formula & symmetry & case & method & result \\
\hline
lanthanum lutetium oxide & P3m1, No. 156 & +2% uniaxial strain along [0001] & GGA-PBEsol & strain energy 1.793 meV/atom; stress along the uniaxial loading direction (positive for tension) 2.222 GPa \\
Li$_5$Cl$_4$Br & Immm, No. 71 & +1.2% biaxial strain in the (010) plane & GGA-PBEsol & strain energy 0.831 meV/atom; half-trace of the in-plane stress tensor (compression negative) 0.750 GPa \\